* AlN, Mg–Sc defect pair (Mg$_{Al}$–Sc$_{Al}$), charge -1: r²SCAN Bader charge of N (one atom 1.3 Å from the defect's centre) -2.20 e, Bader charge of N (one atom 2.0 Å from the defect's centre) -2.37 e, Bader charge of N (mean over 2 atoms 2.6 Å from the defect's centre) -2.26 e, Bader charge of Al (mean over 2 atoms 2.7 Å from the defect's centre) 2.40 e, Bader charge of N (mean over 2 atoms 3.1 Å from the defect's centre) -2.37 e, Bader charge of N (one atom 3.4 Å from the defect's centre) -2.27 e
* bare NiSi(010), in the setting Pnma, whose b is the shortest axis, N atom (in C2H6N; bonded to 2 C, and to Si of the surface) of reacted Sn(NMe2)4 (split into C6H18N3Sn (on Ni and Si) and C2H6N (on Si)), coverage 0.44 per nm²: r²SCAN on r²SCAN+rVV10 geometries (remark: the thin slab distorts; the surface is metastable, as it has a lower form; other products may be lower) Bader charge of N (ground state) -1.52 e, Bader charge of N (with the core hole, counting its charge) -1.34 e, adsorbate's gain of Bader electrons with the core hole (which overstates the charge transfer) 0.43